PBEsol run on anatase TiO2 with 1 Y for Ti and 1 Sb for Ti in 16 formula units, lowest arrangement found, stress-free, space group C2, the ideal anatase cell's axes a ≤ b, single domain at 0 K and fixed strain (remark: the same calculation in r2SCAN+rVV10 missed its lab check; seems to include a switch that may be irreversible; the cell is polar, so this may be a frozen ferroelectric's response) finished: b-axis large-signal dielectric constant κ for a ±1 MV/cm field swing = 82.2, induced polarization along b at 1 MV/cm (stiffer sense) = 4.87 μC cm⁻², stored energy density at 1 MV/cm along the b axis for the stiffer field polarity = 2.41 J/cm³, b-axis polarization induced by a 1 MV/cm field of the softer polarity = 9.50 μC cm⁻², energy storage density at 1 MV/cm along b, in the softer direction = 2.88 J/cm³